With PET-OMat-S (machine-learned potential), we obtain for 15R-silicon carbide ((0001) plane strained biaxially by +1.5%) a strain energy of 8.105 meV atom⁻¹ and a half-trace of the in-plane stress tensor (compression negative) of 8.005 GPa.

With GFN1-xTB (tight binding), we obtain for Pb5Se3Te2 (space group C2/m) (-2.4% biaxial strain in the (0001) plane, other dimensions held) a strain energy of 21.28 meV atom⁻¹ and a half-trace of the in-plane stress tensor (compression negative) of -5.347 GPa.